Simulation summary

According to r2SCAN meta-GGA, Al<sub>2</sub>Ag<sub>4</sub>Ca [I4/mmm, #139] has a theoretical density of 6.72 g/cm³, an E<sub>compound</sub> − E<sub>competing</sub> phases of 14 meV atom⁻¹ and an electronic DOS g(E<sub>F</sub>) of 0.29 per eV per atom.